Calculations on monoclinic Li6ZnGa2 (C2/m) with DFT-PBEsol yield a Li–neighbour distance averaged over the 10 closest atoms of 2.906 Å.